Calculated properties

GGA-PBEsol run on monoclinic Cu₂Al₂SeSTe₂ (C2), +3% uniaxial strain along [010] finished: volume = 23 Å³ per atom
r²SCAN run on orthorhombic Li₂H₄O₂BrI (Pmm2), -0.5% uniaxial strain along [001] finished: volume = 14 Å³ per atom
GGA-PBEsol run on orthorhombic Sr₂Ni₂Si₅Ge (Amm2) finished: volume = 17 Å³ per atom
PET-OMat-S (machine-learned potential) run on Au2GaBS4 (I-4) finished: volume = 19 Å³ per atom
r²SCAN run on In4AlPAs4 (Imm2), at 1.5 GPa finished: volume = 26 Å³ per atom
r²SCAN run on rhombohedral Ta₄Mo (R3̄m) finished: volume = 17 Å³ per atom
MACE-MPA-0 (machine-learned potential) run on ZrCu2Al (P63/mmc) finished: volume = 16 Å³ per atom
HISS run on orthorhombic NaLi₂Zr₃Rh₃Sn₃ (Imm2) finished: volume = 17 Å³ per atom